Calculated properties

Task: estimate the PET-MAD-S 1.6+D3(BJ) (machine-learned potential) result for WMo₃S₆Se₂ (Pmm2).
Answer: polycrystalline shear modulus in the Voigt-Reuss-Hill approximation 40.18 GPa, Hill-averaged Young's modulus 97.04 GPa and Hill-averaged Poisson ratio 0.207

Task: estimate the HSE06@PBE result for MgCdSSe (Pmm2) (using the MgZnSSe cell parameters).
Answer: calculated lowest direct band-gap energy E_dir 2.833 eV

Q: What does HSEsol give for LiSbSe₂ (Pmmm) (remark: doubtful: it includes the strain energy of another functional's geometry)?
A: The relative energy vs. I41/amd ordering is 53.15 meV atom⁻¹.

Q: What does DFT (LDA) give for NbBi (I4₁md) (remark: without LO-TO splitting)?
A: The top zone-centre optical mode is 214 cm^-1.

Q: What does GW (G0W0@LDA) give for AlBN2 (P3m1)?
A: The calculated lowest direct band-gap energy E_dir is 6.724 eV.

Task: estimate the MACE-MPA-0 (machine-learned potential) result for Na2MgCd (P63/mmc) (+1.5% uniaxial strain along [1-100]).
Answer: total energy per atom referenced to zero strain 0.498 meV atom⁻¹ and uniaxial tensile stress (negative in compression) 0.361 GPa

Task: estimate the PBE+U result for Ca₃InCoO₆ (R3̄c).
Answer: formation energy per atom -2.6 eV/atom

Q: What does MACE-MPA-0 (machine-learned potential) give for MgZn₂S₃ (Cc)?
A: The cell volume per atom is 21 Å³ per atom.